Simulation summary

Calculations on oxygen chemisorbed on a one-atom-thick technetium overlayer on iridium on the (0001) face of rhenium with r²SCAN (VASP, free layers: 2, k points: 12, layers: 4) yield an E_ads(O) at 1/4 ML of -4.06 eV and an adsorption-induced work-function shift ΔΦ at θ = 1/4 ML of -0.07 eV. Calculations on chemisorbed oxygen on Rh(111) dosed at 450 K with 4.6 L of O₂ with BEEF-vdW (VASP, hop ceiling: 5) yield an adsorption energy E_ads of the final O adatoms of -1.69 eV and an integral adsorption energy per O atom of -1.72 eV. Calculations on the selenium dopant replacing silicon at film site 13, next to 6 Ti and 1 Si atoms, in sample 8 of an amorphous Ti₀.₅₀Si₀.₅₀ contact to silicon with r²SCAN (VASP, relaxed, k points: 4) yield a segregation energy with respect to a bulk site of -2.00 eV, a change in n-type Schottky barrier height of 0.049 eV and an excess volume introduced by the dopant of 3.50 Å3. Calculations on a Σ = 5 (210) coincidence-site-lattice boundary in Cu with O occupying interstitial void 2 in a 2-fold cell with r²SCAN (our DFT code, on a learned potential's structure, coarse mesh) yield a segregation energy per point defect of -1.13 eV and an E_GB of 0.36 J m-2. With r²SCAN, we obtain for substitutional B on Si site 4 of plane 4, with 4 Si nearest neighbors, in sample 14 of an amorphous Ti₀.₅₀Si₀.₅₀ contact to Si an excess volume introduced by the dopant of -10.9 Å3, a residual ΔE after dopant removal of 6e-05 eV and a magnitude of the residual volume change after removing the dopant of 0.23 Å3. With BEEF-vdW (VASP), we obtain for chemisorbed oxygen on Pt(111) dosed at 300 K with 100 L of O₂ an adsorption energy E_ads of the final O adatoms of -0.95 eV and an integral adsorption energy per O atom of -0.95 eV. With HSE06 (VASP, on relaxed structures, arrangements: 3), we obtain for the Si jump along CH₂–Si⁴⁺–O, with CH₂ on one O site, in SiO₂/Si(001) interface model B (around site 19, ∠Si–O–Si = 145° and 144°) a hop reaction energy (E_FS − E_IS) of 1.93 eV. With PET-MAD (a learned potential, grain ang: 18, relaxed ang: 12), we obtain for a Σ9(114) grain boundary in Mo with S for its roomy atom a segregation energy per point defect of -1.38 eV, an E_GB of 0.8 J m-2 and a volume expansion per unit boundary area of 1.26 Å. With BEEF-vdW (VASP), we obtain for oxygen adsorbed on a single atomic layer of molybdenum on tungsten (110) after a dose of 5 langmuir of O₂ at 300 kelvin an adsorption energy E_ads of the final O adatoms of -3.48 eV and an integral adsorption energy per O atom of -3.83 eV. Calculations on H₃Si–SnH₃ bond insertion by SiCl₂ with CCSD(T) (PySCF, basis: cc-pV(T+d)Z, threshold: 3e-05) yield an insertion barrier ΔE‡ of 71.08 kJ/mol. With r²SCAN+rVV10 (our DFT code, on a learned potential's structure, mesh ang: 24), we obtain for the Σ = 11 (332) boundary in iridium with chlorine segregated to both the large-volume and the small-volume substitutional site a segregation energy per point defect of -2.69 eV. Calculations on In for Si in plane 4 (site 4, with 4 Si as neighbours) at a contact of amorphous Ti0.33Si0.67 on Si, sample 2 with r²SCAN yield an excess volume introduced by the dopant of 3.78 Å3, a residual ΔE after dopant removal of -9e-05 eV and a magnitude of the residual volume change after removing the dopant of 0.37 Å3.